## trigonal YRhTeO<sub>6</sub> [No. 163]
r2SCAN results
electronic permittivity: 4.66
ionic permittivity: 7.51
refractive index: 2.16
birefringence: 0.303
reflectance below the gap: 0.135
electronic polarisability: 14.8 Å³ per formula unit

## rutile MgF2 [P42/mnm], holes
r2SCAN+SOC results
highest power factor over relaxation time (300 K): 6.8 ×10¹⁰ W/(m K² s)
highest power factor over relaxation time (600 K): 19 ×10¹⁰ W/(m K² s)
highest power factor over relaxation time (900 K): 32 ×10¹⁰ W/(m K² s)

## tetragonal Zr<sub>2</sub>FePtSb<sub>2</sub> [No. 122]
r2SCAN+SOC results
remark: The undoped crystal's own electrons and holes change the coefficient by 10 μV/K or more up to 10¹⁸ per cm³ at 900 K, and the second set's often at heavier doping and lower temperature too. Those values hang on the gap, and on giving electrons and holes the same relaxation time. HSE06 gives these bands a gap of 1.54 eV
undoped Seebeck coefficient (a, 600 K): 277 μV/K
undoped Seebeck coefficient (a, 900 K): 141 μV/K
undoped Seebeck coefficient (c, 600 K): -828 μV/K
undoped Seebeck coefficient (c, 900 K): -585 μV/K

## cubic Cd<sub>3</sub>ZnS<sub>4</sub> [No. 215], hole-type charge carriers
HSE06+SOC results
Seebeck coefficient at 600 K (doping 1e+18 per cm³): 696 μV/K
Seebeck coefficient at 600 K (doping 1e+19 per cm³): 498 μV/K
Seebeck coefficient at 600 K (doping 1e+20 per cm³): 303 μV/K
Seebeck coefficient at 600 K (doping 1e+21 per cm³): 130 μV/K

## CrB-type manganese monoboride, at 600 K
r2SCAN results
remark: metallic, and in good metals electrons carry most of the heat; by PBEsol, their part is 39 W/(m K) at 300 K; the lattice part leaves out scattering by electrons, so may be too high
lattice thermal conductivity (a): 30 W/(m K)
lattice thermal conductivity (b): 30 W/(m K)
lattice thermal conductivity (c): 38 W/(m K)

## tetragonal IrTaO<sub>4</sub> [No. 109], at 300 K
r2SCAN results
lattice thermal conductivity within one 100 nm grain (a): 7.6 W/(m K)
lattice thermal conductivity within one 100 nm grain (b): 7.6 W/(m K)
lattice thermal conductivity within one 100 nm grain (c): 7.0 W/(m K)

## hexagonal YHSe [No. 187], at 600 K
r2SCAN results
frequency below which heat is carried in 100 nm grains (50%): 119 cm-1
frequency below which heat is carried in 100 nm grains (90%): 167 cm-1

## alpha-ruthenium tetraphosphide
r2SCAN+SOC results
remark: The undoped crystal's own electrons and holes change the coefficient by 10 μV/K or more up to 10¹⁹ per cm³ at 900 K, and the second set's often at heavier doping and lower temperature too. Those values hang on the gap, and on giving electrons and holes the same relaxation time. r2SCAN usually makes a gap too narrow. HSE06 gives these bands a gap of 1.49 eV
undoped Seebeck coefficient with scattering by density of states (600 K): 342 μV/K
undoped Seebeck coefficient with scattering by density of states (900 K): 206 μV/K

## hexagonal SrHg<sub>3</sub> [No. 194]
r2SCAN results
plasma energy: 5.3 eV
root mean square Fermi speed: 0.75 ×10⁶ m/s
coupling weighted logarithmic mean phonon energy: 4.0 meV
coupling weighted root mean square phonon energy: 5.6 meV
lambda times mean square phonon energy: 31 meV²
phonon energy below which half of lambda lies: 4.3 meV

## CsGeS3Sc [P21/m], T = 300 K
r2SCAN+rVV10 results
median speed (heat carriers along the best direction): 1.6 km/s
median lifetime (heat carriers along the best direction): 5.0 ps

## rhombohedral AgCoS<sub>2</sub> [No. 166]
r2SCAN results
strongest Raman line: 287 cm-1
strongest Raman line percent of area: 100
strongest Raman line efficiency: 7400 ×10⁻⁹ per cm per sr
total Raman efficiency: 7400 ×10⁻⁹ per cm per sr
mean electronic permittivity: 12.69

## orthorhombic Ca<sub>3</sub>Ti<sub>2</sub>O<sub>7</sub> [No. 36]
r2SCAN results
rms displacement along one axis at 0 K (Ca): 0.049 Å
rms displacement along one axis at 0 K (Ti): 0.039 Å
rms displacement along one axis at 0 K (O): 0.058 Å

## hexagonal BaZnGe [No. 194]
r2SCAN+SOC results
remark: The undoped crystal's own electrons and holes change the coefficient by 10 μV/K or more up to 10²¹ per cm³ at 300 K, up to 10²¹ at 600 K and up to 10²¹ at 900 K, and the second set's often at heavier doping and lower temperature too. Those values, of which some even have their sign reversed, hang on the overlap, and on giving electrons and holes the same relaxation time. r2SCAN can close a real gap. HSE06 gives these bands no gap
undoped conductivity over relaxation time (300 K): 69 ×10¹⁸ per Ω m s
undoped conductivity over relaxation time (600 K): 70 ×10¹⁸ per Ω m s
undoped conductivity over relaxation time (900 K): 73 ×10¹⁸ per Ω m s

## monoclinic Ni<sub>3</sub>Mo<sub>2</sub>O<sub>8</sub>(TeO<sub>3</sub>) [No. 12]
r2SCAN+U results
highest phonon frequency: 988 cm-1
highest longitudinal phonon frequency at gamma: 981 cm-1
mean phonon frequency: 378 cm-1
Debye temperature of the mean phonon frequency: 724 K
widest phonon gap: 89 cm-1
zero point energy: 70.2 meV/atom

## antifluorite diiridium phosphide
r2SCAN results
rms displacement along one axis at 0 K (Ir): 0.028 Å
rms displacement along one axis at 0 K (P): 0.042 Å

## tetragonal AgCrTeF<sub>2</sub> [No. 123], at 300 K
r2SCAN results
cubic forces at classical thermal displacements percent of harmonic: 23
four phonon percent of heat carrying phonons scattering: 18
tunnelling percent of conductivity: 2

## trigonal ZnO (zinc monoxide) [No. 156]
r2SCAN results
strongest Raman line: 81 cm-1
strongest Raman line percent of area: 44
strongest Raman line efficiency: 25 ×10⁻⁹ per cm per sr
total Raman efficiency: 58 ×10⁻⁹ per cm per sr
mean electronic permittivity: 4.42
measured: ZnO (2H, P63mc): electronic permittivity = 3.72

## monoclinic YPO<sub>4</sub> (yttrium(III) phosphate) [No. 14]
r2SCAN results
highest phonon frequency: 1187 cm-1
highest longitudinal phonon frequency at gamma: 1187 cm-1
mean phonon frequency: 482 cm-1
Debye temperature of the mean phonon frequency: 925 K
widest phonon gap: 303 cm-1
zero point energy: 89.7 meV/atom

## BaZr2O5 [C2/m], holes
r2SCAN+SOC results
highest power factor over relaxation time (300 K): 4.7 ×10¹⁰ W/(m K² s)
highest power factor over relaxation time (600 K): 9.3 ×10¹⁰ W/(m K² s)
highest power factor over relaxation time (900 K): 17 ×10¹⁰ W/(m K² s)

## tetragonal Ta<sub>4</sub>Ir<sub>5</sub>Sb<sub>5</sub> [No. 82], at 300 K
r2SCAN results
frequency below which heat is carried (50%): 49 cm-1
frequency below which heat is carried (90%): 111 cm-1

## orthorhombic Nd<sub>3</sub>FeO<sub>6</sub> [No. 36]
r2SCAN+U results
remark: 4f levels left out
calculated band gap: 3.18 eV

## Rh2O3(III)-type diindium trioxide, at 300 K
r2SCAN results
median free path (heat carriers): 84 nm
median speed (heat carriers): 2.9 km/s
median lifetime (heat carriers): 26 ps

## triclinic MnFeTi<sub>2</sub>O<sub>6</sub> [No. 1]
PBEsol+U results
remark: signs depend on the cell's orientation
piezoelectric strain coefficient (d21): 0.0 pC/N
piezoelectric strain coefficient (d22): -0.5 pC/N
piezoelectric strain coefficient (d23): 0.4 pC/N
piezoelectric strain coefficient (d24): -2.6 pC/N
piezoelectric strain coefficient (d25): -2.6 pC/N
piezoelectric strain coefficient (d26): -2.7 pC/N

## Ba2P7I [P21/m]
HSE06 results
electronic permittivity: 6.21
refractive index: 2.49
birefringence: 0.048
reflectance below the gap: 0.183
electronic polarisability: 40.2 Å³ per formula unit

## BaFeSi4O10 [P21212]
HSE06 results
electronic permittivity: 2.59
refractive index: 1.61
birefringence: 0.013
reflectance below the gap: 0.054
electronic polarisability: 18.7 Å³ per formula unit
measured: BaFeSi4O10 (P4/ncc): refractive index = 1.619 (at 589 nm, least principal value); BaFeSi4O10 (gillespite, P4/ncc): size of the birefringence = 0.002 (single crystal, at 589 nm)

## AlMnS7Sm3 [P63], T = 300 K
r2SCAN results
lattice thermal conductivity within one 100 nm grain (a): 1.1 W/(m K)
lattice thermal conductivity within one 100 nm grain (b): 1.1 W/(m K)
lattice thermal conductivity within one 100 nm grain (c): 1.7 W/(m K)

## tetragonal Nb<sub>2</sub>FePtSn<sub>2</sub> [No. 122], hole-type charge carriers
r2SCAN+SOC results
remark: The undoped crystal's own electrons and holes change the coefficient by 10 μV/K or more up to 10¹⁸ per cm³ at 600 K and up to 10¹⁹ at 900 K, and the second set's often at heavier doping and lower temperature too. Those values, of which some even have their sign reversed, hang on the gap, and on giving electrons and holes the same relaxation time. HSE06 gives these bands a gap of 1.08 eV
Seebeck coefficient at 600 K (doping 1e+18 per cm³): 473 μV/K
Seebeck coefficient at 600 K (doping 1e+19 per cm³): 550 μV/K
Seebeck coefficient at 600 K (doping 1e+20 per cm³): 357 μV/K
Seebeck coefficient at 600 K (doping 1e+21 per cm³): 173 μV/K

## orthorhombic Y<sub>3</sub>AsO<sub>7</sub> [No. 63], hole-type charge carriers
r2SCAN+SOC results
highest power factor over relaxation time (300 K): 6.2 ×10¹⁰ W/(m K² s)
highest power factor over relaxation time (600 K): 14 ×10¹⁰ W/(m K² s)
highest power factor over relaxation time (900 K): 19 ×10¹⁰ W/(m K² s)

## monoclinic RbNaTiO<sub>3</sub> [No. 15]
r2SCAN results
highest polar longitudinal frequency: 863 cm-1

## orthorhombic SrAu<sub>2</sub>GeSe<sub>4</sub> [No. 23], hole-type charge carriers
HSE06+SOC results
Seebeck coefficient at 600 K (doping 1e+18 per cm³): 503 μV/K
Seebeck coefficient at 600 K (doping 1e+19 per cm³): 307 μV/K
Seebeck coefficient at 600 K (doping 1e+20 per cm³): 128 μV/K

## hexagonal CoMn<sub>3</sub>O<sub>8</sub> [No. 186]
r2SCAN+U results
mean on site force constant (Co): 462 N/m
mean on site force constant (Mn): 456 N/m
mean on site force constant (O): 254 N/m

## SrCaSn2O6 [Pmc21]
HSE06 results
electronic permittivity: 3.79
refractive index: 1.95
birefringence: 0.005
reflectance below the gap: 0.103
electronic polarisability: 14.8 Å³ per formula unit